{"compound": "WTeSe", "system": "sheet, +1.5% biaxial strain in its plane", "method": "HSE03", "ionization energy [eV]": 5.09}
{"compound": "HfSnS4", "system": "sheet", "method": "WC", "ionization energy [eV]": 6.60}
{"compound": "BiSbTe3", "system": "sheet", "method": "GGA-PBEsol", "ionization energy [eV]": 5.13}
{"compound": "diphosphorus triselenide", "system": "sheet, +2% uniaxial strain in its plane, at right angles to a shortest lattice vector, other dimensions held", "method": "GGA-PBEsol", "ionization energy [eV]": 5.46}
{"compound": "ZrHf2S6", "system": "sheet", "method": "HSE06@PBE", "ionization energy [eV]": 6.88}
{"compound": "SnGeS4", "system": "sheet", "method": "LDA", "ionization energy [eV]": 6.74}
{"compound": "BiInSb4Te9", "system": "sheet", "method": "HSE06@PBE", "remark": "doubtful: the k-points may have missed a band edge, or a crossing of bands", "ionization energy [eV]": 5.14}
{"compound": "MnSb2F12", "system": "sheet", "method": "HSE03", "ionization energy [eV]": 9.85}
{"compound": "In2SeS", "system": "sheet, -1% biaxial strain in its plane", "method": "GGA-PBEsol", "remark": "doubtful", "ionization energy [eV]": 6.33}
{"compound": "molybdenum disulfide", "system": "sheet", "method": "HSE", "ionization energy [eV]": 6.30}
{"compound": "ZrSSe", "system": "sheet", "method": "LDA", "ionization energy [eV]": 5.95}
{"compound": "boron nitride", "system": "sheet", "method": "PBE0@PBE", "ionization energy [eV]": 7.02}
{"compound": "W3Se5S", "system": "sheet", "method": "GGA-PBE", "remark": "doubtful", "ionization energy [eV]": 5.29}
{"compound": "Sn2NBr", "system": "sheet", "method": "r²SCAN", "ionization energy [eV]": 5.55}
{"compound": "WMoSe4", "system": "sheet, +1% biaxial strain in its plane", "method": "GGA-PBE", "ionization energy [eV]": 5.26}
{"compound": "PbSb2Se2Te2", "system": "sheet", "method": "GGA-PBE", "remark": "doubtful", "ionization energy [eV]": 5.46}